Sn2S2SeTe (space group Pm) | HSE06+D3(BJ) | calculated band gap: 0.5 eV
Ge2 Ni4 Sn2 Ti3 (space group Immm) | PBEsol | calculated band gap: 0.0 eV
Ca2LaCu4Ga2 (space group C2/m) | r2SCAN | calculated band gap: 0.0 eV
MgZr3Rh4 (space group R-3m), (11-20) surface, 6.8 Å film | HSE03 | calculated band gap: 0.0 eV